PBEsol run on orthorhombic ordered GeAs0.5P0.5 (space group Amm2, no. 38) finished: electronic density of states near the Fermi level (within about 0.4 eV) = 0.242 states/eV per atom
rVV10 run on Sn4SeS5Te2 (space group P1), on the lattice of Pt4SeS5Te2 finished: electronic density of states near the Fermi level (within about 0.4 eV) = 0.293 states/eV per atom
AM05 run on hexagonal Mg2Ga (space group P-62c, no. 190), at 8 GPa finished: electronic density of states near the Fermi level (within about 0.4 eV) = 0.310 states/eV per atom
HSE12+SOC run on monoclinic La8P4Se2S (space group C2/m, no. 12), -1.6% uniaxial strain along [010] finished: electronic density of states near the Fermi level (within about 0.4 eV) = 0.363 states/eV per atom
LDA run on hexagonal Mn3GeSn2 (space group P6/mmm, no. 191), spins alternating (0001) planes finished: electronic density of states near the Fermi level (within about 0.4 eV) = 0.871 states/eV per atom, largest single-site spin moment (m_max) = 2.346 Bohr magnetons
LDA run on monoclinic SnCd5S3Te3 (space group Cm, no. 8), on the lattice of SnGe5S3Te3 finished: electronic density of states near the Fermi level (within about 0.4 eV) = 0.199 states/eV per atom
TASK run on orthorhombic TiMoGe (space group Pnma, no. 62), +2% uniaxial strain along [010], other dimensions held finished: electronic density of states near the Fermi level (within about 0.4 eV) = 0.464 states/eV per atom
PBEsol run on NbMo2SiC4 (space group P3m1), P3m1 order with 40% unlike pairs finished: electronic density of states near the Fermi level (within about 0.4 eV) = 0.578 states/eV per atom, ΔE relative to the P3m1 ordered structure (20% unlike pairs) = 24.18 meV atom⁻¹
PBEsol run on rhombohedral Sr3CoZnO6 (space group R-3c, no. 167), spins alternating (0001) planes finished: electronic density of states near the Fermi level (within about 0.4 eV) = 0.399 states/eV per atom, largest single-site spin moment (m_max) = 0.664 Bohr magnetons, relative energy (reference: run with ferromagnetic initial moments) = 55.41 meV per Co atom
rev-vdW-DF2 run on Hf4ZrSe8Te2 (space group P3m1), at 6 GPa finished: electronic density of states near the Fermi level (within about 0.4 eV) = 0.223 states/eV per atom
BEEF-vdW run on TaMoRu2Ni2Si6 (space group Cm), +2% uniaxial strain along [001] finished: electronic density of states near the Fermi level (within about 0.4 eV) = 0.430 states/eV per atom, E_strain = 1.268 meV atom⁻¹, stress along the uniaxial loading direction (positive for tension) = 1.203 GPa
TM run on trigonal ordered ReSnS3.5Se0.5 (space group P3m1, no. 156) finished: electronic density of states near the Fermi level (within about 0.4 eV) = 0.456 states/eV per atom, spin polarisation near the Fermi level = 28.67 %, largest single-site spin moment (m_max) = 0.856 Bohr magnetons
PBEsol run on NbCo2 (space group I41/amd) finished: electronic density of states near the Fermi level (within about 0.4 eV) = 0.747 states/eV per atom
r2SCAN+D3(BJ) run on ZrTaSn2S8 (space group P2/m), +1.2% biaxial strain in the (100) plane finished: electronic density of states near the Fermi level (within about 0.4 eV) = 0.202 states/eV per atom, E_strain = 1.459 meV atom⁻¹, mean in-plane stress σ∥ (positive = tensile) = 0.899 GPa
PBEsol run on orthorhombic Au2Ag2SnBi (space group Cmcm, no. 63) finished: electronic density of states near the Fermi level (within about 0.4 eV) = 0.348 states/eV per atom
MS-PBEl run on Sn2Re2Se5Te3 (space group P3m1), at 2 GPa (remark: doubtful: the average over energy may be far from the value at the Fermi level itself, and can even change the other way) finished: electronic density of states near the Fermi level (within about 0.4 eV) = 0.545 states/eV per atom